Calculated properties

In3Hf10Sb3 in P-62m; r2SCAN+rVV10; surface energy γ of the lowest-energy face in its most stable termination: 1.16 J m⁻²; work function Φ for the most stable facet and termination: 4.02 eV
BiGdSr in I4/mmm; r2SCAN+rVV10; surface energy γ of the lowest-energy face in its most stable termination: 0.48 J m⁻²; work function Φ for the most stable facet and termination: 2.09 eV
NiMg4La in Pmma; DFT (r2SCAN); surface energy γ of the lowest-energy face in its most stable termination: 0.88 J m⁻²; work function Φ for the most stable facet and termination: 3.27 eV
In2Ag3Ca in P6/mmm; DFT (r2SCAN); surface energy γ of the lowest-energy face in its most stable termination: 0.67 J m⁻²
Ti3AlN in Pm-3m; DFT (r2SCAN); surface energy γ of the lowest-energy face in its most stable termination: 1.71 J m⁻²; work function Φ for the most stable facet and termination: 4.04 eV
Ti6ON in P-31c; DFT (r2SCAN); surface energy γ of the lowest-energy face in its most stable termination: 1.97 J m⁻²; work function Φ for the most stable facet and termination: 3.87 eV
kappa-phase Mo4Zr9O3; DFT (r2SCAN); surface energy γ of the lowest-energy face in its most stable termination: 1.84 J m⁻²; work function Φ for the most stable facet and termination: 3.46 eV
Ni5Ca in P6/mmm; DFT (r2SCAN); surface energy γ of the lowest-energy face in its most stable termination: 1.10 J m⁻²